MnPd2Al4 [R-3m], spins alternating (0001) planes / HISS (remark: doubtful: it includes the strain energy of another functional's geometry) / energy relative to the FM-initialized state: -25.30 meV per Mn atom